First-principles data

When the (110) surface plane of Pd7Al3 in No. 12 (11.6 Å thick film) is calculated with GGA-PBEsol, the electronic density of states near the Fermi level (within about 0.2 eV) is 0.360 states/eV per atom.
Experimentally, HgSe (F-43m) has a band gap of 0.0 eV (zero-gap material). When HgSe in No. 136 is calculated with ωB97X (remark: doubtful), the calculated widest band gap in the vicinity of the Fermi level is 2.488 eV and the calculated electronic gap between occupied and empty levels is 2.488 eV.
We ran GGA-PBEsol on CoAg in No. 164 and found that its bulk elastic modulus is 156 GPa.
We ran GGA-PBEsol on a neutral vacant Ga site (Va_Ga) (4-fold site) in CaAg2Ga2 in No. 129 (supercell size: 30 atoms, reference: pure elements) and found that its formation energy E_f is 1.09 eV.